crystal; system; method; remark; result
M-phase (P21/c) HfO2 (111) film with 6 layers of metal ions and vacuum on both sides; without passivation, 1 Si_Hf per 49 Å² cell, dopants in the top cation layer; LDA on r²SCAN+rVV10 geometries; not checked against measurements; "Si incorporation energy with uptake of α-cristobalite SiO2 and release of monoclinic HfO2 0.219 eV per Si; change in E_vac(dopant side) − E_vac(far side) due to doping 0.31 eV"
isolated TiO2(101) slab of 6 cation layers cleaved from bulk anatase (I41/amd); 2×1, bare, 1 Si for Ti per cell (39 Å²), dopants in the cation layer just beneath the outermost one; PBEsol on r²SCAN+rVV10 geometries; not checked against measurements; "solution energy (taking up α-cristobalite and giving off rutile TiO2) 0.668 eV per Si; change in E_vac(dopant side) − E_vac(far side) due to doping 0.00 eV"